First-principles data

At the r2SCAN+D3(BJ) level, Cu2RhCl6 (space group R-3) shows a lowest optical phonon at the zone centre (negative if imaginary) of -523.6 cm⁻¹.

According to GGA-PBEsol, Zr5C4O (space group Immm, #71) has a lowest optical phonon at the zone centre (negative if imaginary) of 140.5 cm⁻¹.

At the PET-MAD-S 1.6 (machine-learned potential) level, ScHfGa (space group P4/nmm) shows a lowest optical phonon at the zone centre (negative if imaginary) of 68.94 cm⁻¹.

At the SevenNet-0 (machine-learned potential) level, Ru2LaCP (space group Cmcm, #63) shows a lowest optical phonon at the zone centre (negative if imaginary) of 63.36 cm⁻¹.

According to HSE, GaCr4Mo (space group F-43m, #216) has a lowest optical phonon at the zone centre (negative if imaginary) of 183.0 cm⁻¹.

At the GGA-PBEsol level, Lu2CN2O2 (space group P63/mmc, #194) shows a lowest optical phonon at the zone centre (negative if imaginary) of 16.26 cm⁻¹, a mean electronic relative permittivity of 4.248, a long-wavelength refractive index (mean over directions) of 2.061 and a birefringence (extraordinary less ordinary index) of 0.336.

According to GGA-PBEsol, Ga4BP5 (space group R3m, #160) has a lowest optical phonon at the zone centre (negative if imaginary) of 60.79 cm⁻¹.

According to MACE-MPA-0 (machine-learned potential), ordered Mg0.625Hg0.375 (space group Cmmm, #65) has a lowest optical phonon at the zone centre (negative if imaginary) of 25.92 cm⁻¹.

At the SevenNet-l3i5 (machine-learned potential) level, Fe2HfSr3O9 (space group P4/mmm, #123) shows a lowest optical phonon at the zone centre (negative if imaginary) of 62.93 cm⁻¹.

According to PET-OMAD-S (machine-learned potential), Hf3TaP4 (space group P3m1) has a lowest optical phonon at the zone centre (negative if imaginary) of 82.85 cm⁻¹.

According to PET-OMat-S (machine-learned potential), Ni3MnHf2 (space group R-3m, #166) has a lowest optical phonon at the zone centre (negative if imaginary) of 94.83 cm⁻¹.

At the PET-OMat-S+D3(BJ) (machine-learned potential) level, C5H9NO3S (space group P1, #1) (external pressure of 1.5 GPa) shows a lowest optical phonon at the zone centre (negative if imaginary) of 107.7 cm⁻¹.

According to PET-MAD-S 1.6 (machine-learned potential), MgAg2GeSe2Te2 (space group P1, #1) has a lowest optical phonon at the zone centre (negative if imaginary) of 17.09 cm⁻¹.

According to EAM (force field), Mo5Ti3 (space group Cmmm, #65) has a lowest optical phonon at the zone centre (negative if imaginary) of 144.8 cm⁻¹.

At the PET-OMat-S (machine-learned potential) level, VFeO4 (space group Cmmm, #65) shows a lowest optical phonon at the zone centre (negative if imaginary) of -305.3 cm⁻¹.

At the PBEsol+D3(BJ) level, CaClI (space group C2/m, #12) shows a lowest optical phonon at the zone centre (negative if imaginary) of 35.38 cm⁻¹.

At the PET-MAD-S 1.6 (machine-learned potential) level, ordered Ba0.5Sr0.5HgSb (space group P-3m1, #164) shows a lowest optical phonon at the zone centre (negative if imaginary) of 28.05 cm⁻¹.

At the r²SCAN level, ordered CdS0.5Se0.25Te0.25 (space group P3m1, #156) (ε_[0001] = -2%, uniaxial) shows a lowest optical phonon at the zone centre (negative if imaginary) of 23.92 cm⁻¹.

According to Stillinger-Weber (force field), a nanosheet of ordered W0.5Mo0.5S1.5Se0.5 (+2% in-plane uniaxial strain perpendicular to the shortest lattice vector) has a lowest optical phonon at the zone centre (negative if imaginary) of 128.9 cm⁻¹.

According to PET-OMat-S (machine-learned potential), Co3FeB4 (space group Pm, #6) has a lowest optical phonon at the zone centre (negative if imaginary) of 184.3 cm⁻¹.

According to SevenNet-0 (machine-learned potential), NiCr3Si4 (space group R3, #146) has a lowest optical phonon at the zone centre (negative if imaginary) of 95.82 cm⁻¹.

According to PET-OMat-S (machine-learned potential), CuNiBa6 (space group P-31c, #163) has a lowest optical phonon at the zone centre (negative if imaginary) of 23.69 cm⁻¹.

At the r2SCAN+D3(BJ) level, C6H8N2O2 (space group P21/c, #14) (external pressure of 8 GPa) shows a lowest optical phonon at the zone centre (negative if imaginary) of 87.30 cm⁻¹.

At the r²SCAN level, InZnAgSe3 (space group Cm, #8) shows a lowest optical phonon at the zone centre (negative if imaginary) of 26.47 cm⁻¹.